Np$_3$NaK$_3$Se$_8$ (R-3m) / r²SCAN+rVV10 / magnitude of e²qQ/h at the Na site: 0.709 MHz / highest NQR transition frequency for Na: 0.355 MHz
KNa2SbCl6 (R3) / r²SCAN+rVV10 / magnitude of e²qQ/h at the Sb site: 36.0 MHz / highest NQR transition frequency for Sb: 10.8 MHz
GaGeI$_3$ (Cmcm) / r²SCAN+rVV10 / magnitude of e²qQ/h at the Ge site: 6.45 MHz / highest NQR transition frequency for Ge: 1.08 MHz
Tl2MnGaSe4 (I-4) / r²SCAN+rVV10 / magnitude of e²qQ/h at the Ga site: 15.4 MHz / highest NQR transition frequency for Ga: 7.72 MHz / main component V$_{zz}$ of the EFG tensor at Se: 15.7 ×10²¹ V/m² / EFG asymmetry (Se): 0.67
LiBaYO3 (Cmcm) / DFT (r2SCAN) / magnitude of e²qQ/h at the Ba site: 38.8 MHz / highest NQR transition frequency for Ba: 20.4 MHz / main component V$_{zz}$ of the EFG tensor at Y: 6.48 ×10²¹ V/m² / EFG asymmetry (Y): 0.27
RhMgGd$_2$O$_6$ (P2$_1$/c) / DFT (r2SCAN) / magnitude of e²qQ/h at the Mg site: 2.83 MHz / highest NQR transition frequency for Mg: 0.837 MHz / main component V$_{zz}$ of the EFG tensor at Rh: -16.1 ×10²¹ V/m² / EFG asymmetry (Rh): 0.20
HfBaGeO$_5$ (C2/c) / DFT (r2SCAN) / magnitude of e²qQ/h at the Hf site: 3519 MHz / highest NQR transition frequency for Hf: 736 MHz / main component V$_{zz}$ of the EFG tensor at Ge: -1.55 ×10²¹ V/m² / EFG asymmetry (Ge): 0.54 / magnitude of e²qQ/h at the Ge site: 7.34 MHz / highest NQR transition frequency for Ge: 1.19 MHz
NbTiC (P3m1) / DFT (r2SCAN) / magnitude of e²qQ/h at the Nb site: 16.7 MHz / highest NQR transition frequency for Nb: 2.78 MHz / main component V$_{zz}$ of the EFG tensor at C: 0.06 ×10²¹ V/m² / EFG asymmetry (C): 0.00
ThScI$_6$ (P-31m) / r²SCAN+rVV10 / magnitude of e²qQ/h at the Th site: 1405 MHz / highest NQR transition frequency for Th: 421 MHz / main component V$_{zz}$ of the EFG tensor at I: -14.7 ×10²¹ V/m² / EFG asymmetry (I): 0.79 / magnitude of e²qQ/h at the I site: 244 MHz / highest NQR transition frequency for I: 66.9 MHz
CrBaCsCl$_6$ (P312) / r²SCAN+U+rVV10 / magnitude of e²qQ/h at the Ba site: 61.2 MHz / highest NQR transition frequency for Ba: 30.6 MHz / main component V$_{zz}$ of the EFG tensor at Cr: -0.22 ×10²¹ V/m² / EFG asymmetry (Cr): 0.00 / magnitude of e²qQ/h at the Cr site: 0.792 MHz / highest NQR transition frequency for Cr: 0.396 MHz
Zn$_6$NbHf$_2$ (P6/mmm) / DFT (r2SCAN) / magnitude of e²qQ/h at the Nb site: 116 MHz / highest NQR transition frequency for Nb: 19.3 MHz / main component V$_{zz}$ of the EFG tensor at Zn: 4.81 ×10²¹ V/m² / EFG asymmetry (Zn): 0.11 / magnitude of e²qQ/h at the Zn site: 14.2 MHz / highest NQR transition frequency for Zn: 4.25 MHz
YSeS (Immm) / DFT (r2SCAN) / magnitude of e²qQ/h at the S site: 2.34 MHz / highest NQR transition frequency for S: 1.22 MHz
Hg2AsCl (Pmma) / r²SCAN+rVV10 / magnitude of e²qQ/h at the Cl site: 15.7 MHz / highest NQR transition frequency for Cl: 7.91 MHz
VTaTiO$_6$ (P4$_2$nm) / r²SCAN+U / magnitude of e²qQ/h at the Ta site: 860 MHz / highest NQR transition frequency for Ta: 167 MHz / main component V$_{zz}$ of the EFG tensor at V: -7.82 ×10²¹ V/m² / EFG asymmetry (V): 0.08 / magnitude of e²qQ/h at the V site: 9.83 MHz / highest NQR transition frequency for V: 2.11 MHz
Sn$_3$PdNi$_2$Sc$_3$ (P-62m) / DFT (r2SCAN) / magnitude of e²qQ/h at the Ni site: 8.82 MHz / highest NQR transition frequency for Ni: 4.41 MHz / main component V$_{zz}$ of the EFG tensor at Pd: 7.33 ×10²¹ V/m² / EFG asymmetry (Pd): 0.00 / magnitude of e²qQ/h at the Pd site: 117 MHz / highest NQR transition frequency for Pd: 35.1 MHz
Na2VOF5 (P1) / DFT (r2SCAN) / magnitude of e²qQ/h at the O site: 1.98 MHz / highest NQR transition frequency for O: 0.591 MHz